Calculated properties

When BaLaAlGeO6 in F-43m is calculated with HSE06, the magnetic moment per atom is 0.0 μB per atom.